Calculations on Tc on Si's site in zinc-blende SiGe (space group F-43m) (an ordered alloy, in its lowest form at each charge) with hybrid DFT (HSE06) (remark: a charge isn't stable at this strain; not checked against measurements) yield an ε(+1/0) − E_VBM at -2% (001) biaxial strain, lowest-energy orientation of -0.110 eV, an ε(+1/0) − E_VBM at +2% (001) biaxial strain, lowest-energy orientation of -0.115 eV and a defect level E(+1/0) − Ev in the most stable orientation, uniaxially stressed along [110] to -1% strain of -0.044 eV. Calculations on the (Te_{P}–V_{Ga}) defect complex in zinc-blende gallium phosphide (in its lowest form at each charge) with hybrid DFT (HSE06) (remark: the spin is unsure; it may have changed its form; not checked against measurements) yield an ε(0/-1) − E_VBM at -2% (001) biaxial strain, lowest-energy orientation of 0.485 eV.